First-principles data

- cleavage of adsorbed CH3NC into CH3N* and C* at the γ-TiAl(110) surface terminated by Al atoms: rev-vdW-DF2 (remark: not checked against measurements) ΔEr (each adsorbed species calculated separately) -0.69 eV
- amorphous indium gallium zinc oxide with an atomic ratio of In:Ga:Zn = 5:1:3, random atom, defect-free: HSE06 ΔSCF on r2SCAN geometries (remark: not checked against measurements; a learned potential made the glass) In 3d binding energy minus its mean over In atoms in the defect-free film, highest of 8 sites 0.43 eV, 1σ of the In 3d CLS (N = 8 sites) 0.22 eV, site-averaged O 1s CLS (32 sites, site BE minus mean O BE in the defect-free film) -0.06 eV, Eb(O 1s, lowest of 32 sites) − Eb(O 1s, defect-free film mean) -0.92 eV, O 1s binding energy minus its mean over O atoms in the defect-free film, highest of 32 sites 0.81 eV, 1σ of the O 1s CLS (N = 32 sites) 0.39 eV
- bare TiN(100) slab, reaction HfCl4 → HfCl3* + Cl* at a full inhibitor layer of butanal (bound by butanal → C4H7O* + ½ H2; 5.6 per nm²), 1.78 nm² cell: optB88-vdW//r2SCAN+rVV10 (remark: not checked against measurements; an unconfirmed saddle; other bonds change too) saddle-point energy relative to the isolated reactants -0.53 eV, Ea from the adsorbed state 0.05 eV, ΔETS, inhibited minus uninhibited surface, each at its best site 1.31 eV
- bilayer PtS2 stacked AbC AcB with one layer rotated in plane by 180°, under a vertical pressure of 2 GPa, sites lettered from the bottom, anions in capitals: HSE06 on r2SCAN+rVV10 geometries (remark: not checked against measurements) site-averaged interlayer electrostatic potential difference φ_upper − φ_lower 126.3 mV
- BaMg2Si2 (space group I4/mmm), r2SCAN structure: LAK specific Sharvin conductance, (001) plane 0.0745 ×10¹⁵ S/m², specific Sharvin conductance, (100) plane 0.0917 ×10¹⁵ S/m², specific Sharvin conductance, (110) plane 0.0929 ×10¹⁵ S/m², specific Sharvin conductance, (101) plane 0.0922 ×10¹⁵ S/m², specific Sharvin conductance, (111) plane 0.0925 ×10¹⁵ S/m²
- wurtzite GaN with 16.7% In on the cation sublattice, (0001) film at +2% biaxial strain, one quasi-random Ga40In8N48 cell, single domain: LDA (remark: not checked against measurements) e33 1.15 C/m2, e31 -0.31 C/m2, e15 -0.25 C/m2, piezoelectric modulus e31,f of a laterally clamped film -0.64 C/m2
- gaseous C6H6, name: benzene: binary-encounter-Bethe (BEB) theory on Hartree-Fock orbitals with an ωB97M-V threshold (remark: not checked against measurements) 70 eV total electron ionisation (EI) cross-section 12.7 Å², 100 eV total electron ionisation (EI) cross-section 12.3 Å², 200 eV total electron ionisation (EI) cross-section 9.78 Å², 500 eV total electron ionisation (EI) cross-section 5.72 Å², 1000 eV total electron ionisation (EI) cross-section 3.47 Å²
- W (space group Im-3m, #229), substitutional nickel (Ni(W)): RPBE (remark: the same calculation in PBEsol missed its lab check) isotropic elastic dipole (positive for lattice expansion) -6.8 eV
- a-Zn2SiO4, reaction Zn-O + H2O → Zn-OH + H-O of one molecule with one Zn-O bond, at one 2.09 Å bond picked for a low product, with the attacked Zn bonded to 4 O, and the leaving O to 1 Si and 2 Zn at angles of 97° and 137° to the bond: rev-vdW-DF2 on r2SCAN+rVV10 geometries (remark: not checked against measurements; a learned potential made the glass; the search is unsure in glasses with a metal) energy of the pre-reaction complex relative to the gas-phase molecule and the bare glass -0.87 eV
- the reaction HI* → H* + I* on Al/Co-terminated CoAl(110): harmonic transition-state theory on RPBE//rev-vdW-DF2 (remark: the saddle is mainly another motion than the bond's breaking) log₁₀ of the forward rate constant kf (s⁻¹) at 200 °C 11.8, log₁₀ of the forward rate constant kf (s⁻¹) at 300 °C 11.9, log₁₀ of the forward rate constant kf (s⁻¹) at 400 °C 12.0, log10 of the reverse rate coefficient in s⁻¹ per surface site at 300 °C, for unit coverages of the reacting species -6.2, log10 of the reactive uptake coefficient per gas-surface collision at T = 300 °C -2.1
- hydroxyl-covered (0001) face of alpha-Al2O3 with 15.3 bridged OH groups/nm², band of the bend of OH bonded to two Al and Hf (the higher in wavenumber of 2 such; 2 modes per cell) at the reacting site before the step O-H* + O-HfCl3* → (O)2HfCl2* + HCl (earlier: HfCl4 binds at O-H and loses Cl as HCl), 1.4 nm² cell: PBEsol (remark: not checked against measurements) IR band intensity per simulation cell (electric field along the surface normal) 100 km/mol
- amorphous GaZnO_x (Ga/Zn = 5/1), Ga atom (bonded to 5 O; 3.60 Å from the defect) at interstitial H (charge -1; as H on metal; nearest metals Ga at 1.6 Å, Ga at 2.4 Å, Ga at 2.9 Å, Ga at 3.0 Å and Zn at 3.1 Å): r2SCAN (remark: such values missed their lab check; a learned potential made the glass; usually not the lowest form at this charge) gallium-71 quadrupolar coupling C_Q 13.3 MHz, ηQ 0.76
- GeH4 adsorbed on β-Si3N4(0001) with 6.0 OH and 6.0 NH per nm², coverage 0.67 per nm², intact: r2SCAN+rVV10 (remark: the surface is metastable, as it has a lower form) total Bader charge summed over the adsorbate atoms, net of nuclear charge 0.03 e, adsorption-induced vacuum level shift -0.11 eV
- anatase TiO2 co-doped with 1 Er on Ti and 1 F on O sites per 8 formula units, lowest arrangement found, stress-free, space group Cm: LDA (remark: not checked against measurements; 4f levels left out) calculated energy gap 2.10 eV
- amorphous SiO2 with a surface OH density of 4.1 nm⁻², band of the antisymmetric Si-O stretch of O bonded to two Si (the higher in wavenumber of 2 such; one mode per cell) at the reacting site after the step O-H* + O-SiMe2(NMe2)* → (O)2SiMe2* + HNMe2 (earlier: SiMe2(NMe2)2 binds at O-H and loses NMe2 as HNMe2), 1.5 nm² cell: rev-vdW-DF2 (remark: one small patch, and a learned potential made the glass; the product may have lower forms) bond length averaged over the stretching bonds 1.648 Å
- amorphous indium gallium zinc oxide with an atomic ratio of In:Ga:Zn = 1:1:2, O atom (bonded to 1 In, 1 Ga and 1 Zn; 3.88 Å from the defect) at interstitial H (charge -1; as H on metal; nearest metals Zn at 1.7 Å, In at 1.9 Å, Zn at 3.2 Å, Ga at 3.3 Å and Ga at 3.3 Å): LAK on r2SCAN geometries (remark: such values missed their lab check; a learned potential made the glass; usually not the lowest form at this charge) NQCC C_Q for ¹⁷O 4.99 MHz
- Ru(10-11) slab with a C6H6 adsorbate layer, 1.59 nm² cell: optB88-vdW//rev-vdW-DF2 (remark: not checked against measurements) mean energy of adsorption per adsorbed species at 0.6 nm⁻² (more negative = stronger binding, zero = unbound) -2.42 eV, mean energy of adsorption per adsorbed species at 1.3 nm⁻² (more negative = stronger binding, zero = unbound) -2.36 eV, mean energy of adsorption per adsorbed species at 1.9 nm⁻² (more negative = stronger binding, zero = unbound) -2.28 eV, mean energy of adsorption per adsorbed species at 2.5 nm⁻² (more negative = stronger binding, zero = unbound) -2.19 eV
- NbCl3 adsorbate on NbSi2(10-12), Si-terminated: detailed balance with unit sticking on rev-vdW-DF2 (remark: this method missed its lab check on binding energies; the surface itself rearranges) log10 k_des(200 °C) in s⁻¹ -26.4, log10 k_des(300 °C) in s⁻¹ -18.5, log10 k_des(400 °C) in s⁻¹ -13.0
- LuNiBC (space group P4/nmm, #129), r2SCAN structure: PBEsol + Boltzmann transport with a constant mean free path (remark: the same calculation in r2SCAN missed its lab check) apparent carrier concentration from the magnitude of the mean Hall coefficient at 295 K 1.88 ×10²² cm⁻³, Hall mobility at 295 K divided by the mean free path in nm 1.53 cm²/Vs
- polar orthorhombic (Pca21) Hf0.5Zr0.5O2 with Yb on 12.5% of the cation sites and compensating vacancies on 3.12% of the O sites, stress-free, one quasi-random Hf14Zr14Yb4O62 cell, uniform polarization reversal with the polar and spacer layers swapping roles: r2SCAN+rVV10 (remark: 4f levels left out) saddle-point volume per cation site 34.07 Å3, calculated energy gap (at the transition state) 4.15 eV
- CH4 adsorbed on bare Cu(111), coverage 1.14 per nm², intact: r2SCAN+rVV10 (remark: this method missed its lab check) adsorption energy E_ads (negative = exothermic) -0.16 eV
- In2O3 (Ia-3) with Hf on 6.25% of the In sites (1.9×10²¹ cm⁻³), periodic array of neutral dopants, site beside 6 O, at the undoped r2SCAN lattice, site symmetry 2, no spin-orbit coupling: LAK on r2SCAN geometries (remark: not checked against measurements; another form is close in energy, and other methods may prefer it) shift of the lowest VBM sublevel (doped − undoped) -0.146 eV, Bloch spectral weight of the lowest level of the split VBM 35 %, change in energy with doping of the next-to-lowest level arising from valence band edge splitting -0.062 eV, spectral weight of the second-lowest sublevel of the split valence band edge 54 %
- electron capture by gaseous Co(O2CH)2 with loss of O2CH and rearrangement of the resulting Co(O2CH)⁻ ion: PBE0-D3(BJ)//ωB97X-D3(BJ) (remark: not checked against measurements) thermochemical threshold at 0 K 3.42 eV
- an isolated pair of neutral Kr and Ir atoms, lowest electronic state found, spin-unrestricted: scalar-relativistic r2SCAN expectation value of the S² operator with the atoms 0.8 Å apart 0.75, expectation value of the S² operator with the atoms 0.9 Å apart 0.75, expectation value of the S² operator with the atoms 1 Å apart 0.75, expectation value of the S² operator with the atoms 1.1 Å apart 0.75, expectation value of the S² operator with the atoms 1.2 Å apart 0.75, expectation value of the S² operator with the atoms 1.3 Å apart 0.76